Q: What does HISS give for MnNiCu2 (I4/mmm)?
A: The density of states N(E) averaged over approximately E_F ± 0.2 eV is 0.205 states/eV per atom, the near-E_F spin polarization is 2.06 % and the maximum site-projected spin moment is 4.287 μ_B.

Q: What does LDA give for CaNi3Zn2 (P6/mmm)?
A: The density of states N(E) averaged over approximately E_F ± 0.2 eV is 0.524 states/eV per atom.

Task: estimate the HISS result for CuYGe (P6_3mc) (at the lattice parameters of CuYSn).
Answer: density of states N(E) averaged over approximately E_F ± 0.2 eV 0.086 states/eV per atom

Task: estimate the r²SCAN result for Rh5Zn (P4/mmm) (+0.8% isotropic strain within the (001) plane).
Answer: density of states N(E) averaged over approximately E_F ± 0.2 eV 1.235 states/eV per atom, E(ε) − E(0) 1.898 meV atom⁻¹ and ⟨σ_∥⟩ (tension positive) 2.537 GPa

Q: What does r2SCAN+SOC give for Pd2In3 (P-3m1)?
A: The density of states N(E) averaged over approximately E_F ± 0.2 eV is 0.281 states/eV per atom.

Task: estimate the mBEEF result for RuRh2Pt (I-4m2).
Answer: density of states N(E) averaged over approximately E_F ± 0.2 eV 1.101 states/eV per atom and avg. Fermi velocity v_F 4.732 10⁵ m/s

Task: estimate the GGA-PBEsol result for Nb2TaMo3 (P4mm).
Answer: density of states N(E) averaged over approximately E_F ± 0.2 eV 0.596 states/eV per atom, modulus of rigidity (Hill average) 90.79 GPa, aggregate Young's modulus Y (VRH) 241.2 GPa, single-crystal elastic constant C11 407.4 GPa, single-crystal elastic constant C12 153.3 GPa and single-crystal elastic constant C13 152.1 GPa

Task: estimate the GGA-PBEsol result for A15 V3Al.
Answer: density of states N(E) averaged over approximately E_F ± 0.2 eV 1.841 states/eV per atom, near-E_F spin polarization 1.23 % and maximum site-projected spin moment 0.138 μ_B

Task: estimate the r2SCAN+rVV10 result for HfZrNbTe6 (P3m1) (-0.8% biaxial strain in the (0001) plane).
Answer: density of states N(E) averaged over approximately E_F ± 0.2 eV 0.428 states/eV per atom, E(ε) − E(0) 1.204 meV atom⁻¹ and ⟨σ_∥⟩ (tension positive) -0.763 GPa

Task: estimate the WC result for YCo3B2 (P6/mmm).
Answer: density of states N(E) averaged over approximately E_F ± 0.2 eV 0.533 states/eV per atom

Task: estimate the HSE06 result for Zr3Mg (Pmmm) (at the lattice parameters of Zr3Zn).
Answer: density of states N(E) averaged over approximately E_F ± 0.2 eV 0.742 states/eV per atom

Task: estimate the rVV10 result for TaBSe (R-3m).
Answer: density of states N(E) averaged over approximately E_F ± 0.2 eV 0.209 states/eV per atom, modulus of rigidity (Hill average) 48.05 GPa, aggregate Young's modulus Y (VRH) 119.4 GPa, single-crystal elastic constant C11 261.1 GPa, single-crystal elastic constant C12 64.73 GPa and single-crystal elastic constant C13 20.98 GPa